Relaxed structures from a DFT study of the aqueous cleavage of the In-P bond of In(OH)2(H2O)-PH2 (a cluster model of InP) by H2SO4; 3 further explicit waters, its parts already together

They can include metastable forms and fragments. Learned potentials proposed many of the starting structures.

An intermediate (14 H, 1 In, 10 O, 1 P and 1 S atoms, singlet), relaxed in B3LYP-D4 in a continuum of water:
27
pbc="F F F"
O 2.064 -0.846 1.312
In 0.974 -0.202 -0.639
O -0.783 0.45 -1.946
O 1.056 2.034 0.047
P 2.895 -0.109 -2.263
O 0.221 0.152 2.994
S -0.938 0.415 2.116
O -1.005 1.867 1.782
O -0.704 -0.33 0.801
O -2.194 -0.064 2.683
O -2.258 2.26 -0.665
O -2.192 -2.383 -0.192
O 0.367 -2.394 -0.977
H 2.941 -0.437 1.391
H -1.371 1.13 -1.498
H 1.904 2.261 0.461
H -0.487 0.857 -2.776
H 3.434 -1.349 -1.818
H 3.7 0.669 -1.385
H 0.502 -2.67 -1.899
H 0.361 2.192 0.735
H -3.199 2.032 -0.614
H -1.92 2.175 0.257
H -1.867 -1.608 0.32
H -2.433 -3.047 0.472
H 1.526 -0.505 2.075
H -0.598 -2.549 -0.775
